First-principles data

* single Sr atom on freestanding 1T-HfSe₂ monolayer with one Se vacancy in the top Se layer, TS for passing through the sheet: r²SCAN+rVV10 z − z_mid, with z_mid the mid-plane of the sheet -1.56 Å, Bader effective charge of Sr, positive for electron loss 1.51 e, closest Sr–Se distance 2.80 Å, sheet distortion energy (E_dist) 4.51 eV
* one Cd atom on free-standing monolayer 1T-ZrS2 with one S vacancy in the upper face, where it lands from below: r²SCAN+rVV10 (remark: this method missed its lab check) z − z_mid, with z_mid the mid-plane of the sheet -4.19 Å